Simulation summary

1. trigonal potassium aluminum sulfate (space group P-3, trigonal): r²SCAN, of the electrons alone, at long wavelengths refractive index n 1.537, double refraction 0.008 [experiment: KAl(SO4)2 (P321): refractive index 1.545 (at 589 nm, only one index listed)]
2. tetragonal TlInTe2 (space group I4/mcm): r²SCAN, of the electrons alone, at long wavelengths refractive index n 3.250, double refraction 0.185
3. K2Si3O7 (space group R-3m): r²SCAN, of the electrons alone, at long wavelengths refractive index n 1.643, double refraction 0.024
4. monoclinic Li<sub>10</sub>S<sub>17</sub>Zr<sub>6</sub> (space group C2/m, monoclinic): r²SCAN, of the electrons alone, at long wavelengths refractive index n 2.686, double refraction 0.503